- Be₂CaAs₂ (#164), p-type transport: HSE06 + spin-orbit coupling Seebeck coefficient at 600 K and a carrier concentration of 1e+18 cm⁻³ 452 uV/K, Seebeck coefficient at 600 K and a carrier concentration of 1e+19 cm⁻³ 265 uV/K, Seebeck coefficient at 600 K and a carrier concentration of 1e+20 cm⁻³ 127 uV/K
- SbSe₂ (#12): r²SCAN and r²SCAN+rVV10 ωLO,max 236 cm⁻¹
- Ba2N2F (C2/c): DFT-r2SCAN maximum phonon wavenumber 1313 cm⁻¹, mean phonon frequency 266 cm⁻¹, ΘD from the first moment of the phonon DOS 510 K, largest gap in the vibrational density of states (VDOS) 699 cm⁻¹, zero-point energy 49.5 meV/atom, cv at 298 K 0.330 J/g·K
- AgKSe (#129): r²SCAN+rVV10 and r²SCAN average longitudinal optical (LO) phonon energy 18 meV